Simulation summary

1. VNO2F6 (space group Cmmm), at 0.5 GPa: DD-r²SCANH calculated Eg 7.72 eV
2. SrSbS4 (space group P-1, triclinic): MACE-MPA-0 (machine-learned potential) (remark: doubtful: it relaxed to a cell whose proportions differ from the given one's by over 8%; without LO-TO splitting) highest Γ-point phonon frequency 429 1/cm
3. La8Sb3As2S3 (space group C2/m), +0.5% uniaxial strain along [001]: DFT-r2SCAN longest center-to-vertex distance in the La coordination polyhedron 3.196 Å, average Poisson strain -0.141 %
4. CH3I (space group P21/c): PBEsol+D3(BJ) E_f -0.21 eV atom⁻¹
5. Cu2InGaTe4 (space group Pmm2, orthorhombic): PET-OMat-S (machine-learned potential) V/N 29.7 Å³/atom
6. TiNbSi2As2 (space group P4mm, tetragonal): DFT-HSE06 second-order elastic constant C33 337.1 GPa, second-order elastic constant C44 91.07 GPa, Poisson's ratio νH in the Hill approximation 0.213, aggregate compressional wave velocity VP 7.056 km s⁻¹, transverse sound velocity vt of the polycrystalline aggregate 4.261 km s⁻¹, elastic Debye temperature θD 560.6 K
7. FeO (space group P63/mmc), spins parallel: HSE12 (remark: doubtful: the run may have ended in a false, metastable or unconverged electronic or spin state) net magnetization 2.00 Bohr magnetons per atom
8. Y2S2Se (space group R-3m, rhombohedral): r²SCAN+D3(BJ) V/N 26.4 Å³/atom
9. CaPt2Au4 (space group I4/mmm, tetragonal), uniaxial [110] strain of -1.2%: DFT-r2SCAN cell parameter a 6.865 Å, cell parameter along the c axis 5.487 Å, density 15.65 g/cm3, nearest-neighbor distance averaged over all atoms 2.783 Å, minimum distance from Pt to its nearest neighbors 2.744 Å, longest center-to-vertex distance in the Pt coordination polyhedron 2.843 Å
10. BaTeSe2 (space group P4mm, tetragonal): DFT (LDA) calculated Eg 0.00 eV
11. Ca2MgAsN (space group P4/mmm, tetragonal): SevenNet-l3i5 (machine-learned potential) bulk modulus K 59 GPa
12. KAl6 (space group Pm-3m, cubic): DFT-r2SCAN E_f 0.29 eV atom⁻¹